Calculated properties

HISS gives a (110)-oriented Al1 Mg1 Ni2 surface [Fm-3m, #225] (d_slab = 10.3 Å) a density of states N(E) averaged over approximately EF ± 0.2 eV of 0.364 states/eV per atom.
LDA+U predicts that cobalt replacing silicon in Ba3SiO5 (tribarium silicate) [I4/mcm, #140] (sublattice concentration 1/4) has a cell spin magnetic moment of 5 Bohr magnetons and a max. atomic spin moment ms of 3.036 Bohr magnetons.
HSE predicts that platinum replacing silver in AgInSe2 (silver indium selenide) [R-3m, #166] (sublattice concentration 1/7) has a density of states N(E) averaged over approximately EF ± 0.4 eV of 0.228 states/eV per atom.
OFR2 gives B2 Fe1 Mn1 [Pmc21, #26] a density of states N(E) averaged over approximately EF ± 0.4 eV of 0.496 states/eV per atom, a spin polarisation of the electronic states near the Fermi level of -45.65 % and a max. atomic spin moment ms of 1.908 Bohr magnetons.